DFT results

r2SCAN gives BeZnTe<sub>2</sub> [I-42d] a density of 5.38 g/cm³, an energy above competing phases of 7 meV/atom and a cohesive energy of 2.96 eV/atom.
r2SCAN+rVV10 gives PdSeS [P2<sub>1</sub>2<sub>1</sub>2<sub>1</sub>] a density of 5.86 g/cm³, an energy above competing phases of 14 meV/atom and a cohesive energy of 3.73 eV/atom.
r2SCAN+rVV10 gives arsenopyrite-type RuAsS a density of 7.15 g/cm³, an energy above competing phases of -17 meV/atom and a cohesive energy of 4.90 eV/atom. In the lab, RuAsS (P21/c) shows a density of 7.08 g/cm³ (ruarsite).
r2SCAN predicts that AuCdTb<sub>11</sub>Ge<sub>8</sub>Si<sub>3</sub>O<sub>42</sub> [P-3m1] has a density of 7.73 g/cm³ and an energy above competing phases of 52 meV/atom.